[DFT-PBEsol] single W adatom on Ta(110) with Ir in a quarter of its top layer (remark: not checked against measurements; the added element's arrangement is assumed): minimum activation energy for surface diffusion by hopping = 1.885 eV, E_a for exchange with a surface atom = 1.293 eV
[DFT-PBEsol] isolated Zn atom on the clean (10-10) surface of wurtzite-phase ZnO (remark: the same calculation in r2SCAN+rVV10 missed its lab check on barriers): minimum activation energy for surface diffusion by hopping = 0.303 eV, second-lowest directional hopping barrier for surface diffusion = 0.485 eV
[r²SCAN+rVV10] one adsorbed V atom on an Ru(10-10) substrate (remark: this method missed its lab check on barriers; the slab's magnetism may be an artefact): minimum activation energy for surface diffusion by hopping = 0.284 eV, second-lowest directional hopping barrier for surface diffusion = 0.962 eV
[rev-vdW-DF2] lone Al adatom on biaxially stretched graphene (3% tensile strain) (remark: the same calculation in r2SCAN+rVV10 missed its lab check on barriers): minimum activation energy for surface diffusion by hopping = 0.096 eV